DFT results

a-WO₃ surface (4.1 OH nm⁻²) representing the native oxide of tungsten, reaction Mo(MeCp)(CO)2(NO) → Mo(MeCp)(CO)(NO)* + CO (Mo(MeCp)(CO)2(NO) = dicarbonyl(methylcyclopentadienyl)(nitrosyl)molybdenum), 1.46 nm² supercell / r²SCAN+rVV10 (remark: one patch of a glass that a learned potential made) / dTS(Mo–O) of the bond formed in the reaction 2.17 angstrom / Mo–C separation at the saddle point for the bond that breaks 2.51 angstrom / lower bound on the imaginary frequency of the transition state 80 1/cm
hydroxylated wurtzite ZnO(0001), with 5.6 bridging OH per nm², reaction MoF6 → MoF5* + F*, 1.08 nm² cell / r²SCAN+rVV10 (remark: other bonds change too; the polar slab has an unscreened field) / dTS(Mo–O) of the bond formed in the reaction 1.72 angstrom / dTS(F–Zn) of the bond formed in the reaction 2.08 angstrom / Mo–F separation at the saddle point for the bond that breaks 2.85 angstrom / lower bound on the imaginary frequency of the transition state 83 1/cm
GaN(0001), with OH on three in four of the top Ga atoms and H2O on the rest, reaction Mo(CO)6 → Mo(CO)5* + CO, 1.05 nm² cell / r²SCAN+rVV10 (remark: the polar slab has an unscreened field; the slab has a lower form) / dTS(Mo–O) of the bond formed in the reaction 3.08 angstrom / Mo–C separation at the saddle point for the bond that breaks 2.98 angstrom / lower bound on the imaginary frequency of the transition state 81 1/cm / zero-point correction to the TS energy referenced to the separated reactants -0.02 eV